Simulation summary

- dissociation of adsorbed MoO2F2 into adsorbed MoO2F and F on CH3-precovered Mo(110) (7.1 CH3 per nm²), in-plane cell area 1.12 nm²: rev-vdW-DF2 (remark: the barrier may be too high, as the path starts above the reactants' lowest state; the saddle has no imaginary mode on a rigid slab) Mo-F separation at the saddle point for the dissociating bond 3.04 Å, net adsorbate charge at the transition state from Bader analysis -2.35 e, ZPVE correction to the forward barrier height -0.03 eV